| crystal | theory | minimum distance across the interface d_min [Å] | interface dipole (ID) [eV] |
|---|---|---|---|
| rhombohedral InSe(0001) covered by Ca(111) | r2SCAN+rVV10 | 2.84 | -2.50 |
| Sb₂S₃(100) covered by Pt₂Si₃(101̄0) | r2SCAN+rVV10 | 2.15 | 0.402 |
| Fddd TiSi2(111) on Fm-3m MgO(100) | r2SCAN+rVV10 | 1.81 | 1.59 |
| I4/m Ti5Te4(110) on I4/mmm Ba2ZrO4(110) | r2SCAN+rVV10 | 1.96 | 1.91 |